DFT (r2SCAN) run on indium zinc oxide (amorphous, 5 In per 1 Zn), In atom (bonded to 6 O; to 5 O without the defect; 2.75 Å from the defect) at interstitial H (charge +1; as a hydroxyl; nearest metals Zn at 2.4 Å, In at 2.6 Å, Zn at 2.7 Å, In at 2.7 Å and In at 2.8 Å) (remark: such values missed their lab check, which had only other elements; a learned potential made the glass) finished: ¹¹⁵In quadrupolar coupling constant C_Q = -238 MHz, asymmetry parameter η of the electric field gradient tensor = 0.63
HSE06 on r2SCAN geometries run on indium gallium oxide (amorphous, 2 In per 1 Ga), In atom (bonded to 6 O; to 5 O without the defect; 2.80 Å from the defect) at interstitial H (charge -1; as a hydroxyl; nearest metals Ga at 2.5 Å, In at 2.7 Å, In at 2.8 Å, In at 3.0 Å and In at 3.1 Å) (remark: such values missed their lab check, which had only other elements; a learned potential made the glass; it may ionize in a larger cell; metals trap two of the electrons, and in HSE06 such forms are almost never as stable as charge +1; includes a lasting rearrangement of the glass) finished: ¹¹⁵In quadrupolar coupling constant C_Q = -209 MHz
HSE06 on r2SCAN geometries run on indium zinc oxide (amorphous, 2 In per 1 Zn), In atom (bonded to 5 O; to 6 O without the defect; 2.61 Å from the defect) at an O vacancy (charge +2; the missing O was bonded to 3 In and 1 Zn; nearest metals In at 2.3 Å, In at 2.5 Å, In at 2.6 Å, In at 2.8 Å and Zn at 2.9 Å) (remark: such values missed their lab check, which had only other elements; a learned potential made the glass; includes a lasting rearrangement of the glass) finished: ¹¹⁵In quadrupolar coupling constant C_Q = 201 MHz
LAK on r2SCAN geometries run on In-Ga-Zn oxide (amorphous, 3:2:1 metal atomic ratio), In atom (bonded to 5 O; 3.53 Å from the defect) at an O vacancy (charge +2; the missing O was bonded to 1 In and 2 Ga; nearest metals Ga at 1.7 Å, In at 2.4 Å, Ga at 2.9 Å, Ga at 3.0 Å and In at 3.4 Å) (remark: such values missed their lab check, which had only other elements; a learned potential made the glass; includes a lasting rearrangement of the glass) finished: ¹¹⁵In quadrupolar coupling constant C_Q = -315 MHz
DFT (r2SCAN) run on indium gallium oxide (amorphous, 1 In per 1 Ga), In atom (bonded to 5 O at 2.05 to 2.21 Å), defect-free, melt-quenched sample 5 (remark: such values missed their lab check, which had only other elements; a learned potential made the glass) finished: ¹¹⁵In quadrupolar coupling constant C_Q = 281 MHz, asymmetry parameter η of the electric field gradient tensor = 0.70